Compound	System	Method	Remark	Quadrupole coupling C_Q of ⁷¹Ga [MHz]
amorphous In-Ga-Zn-O (In:Ga:Zn = 2:3:1)	Ga atom (bonded to 5 O; 2.84 Å from the defect) at interstitial H (charge -1; as H on metal; nearest metals Ga at 1.5 Å, Ga at 2.4 Å, Ga at 2.8 Å, Ga at 3.1 Å and Ga at 3.3 Å)	LAK on r2SCAN geometries	such values missed their lab check; a learned potential made the glass; usually not the lowest form at this charge; includes a lasting rearrangement of the glass	-23.0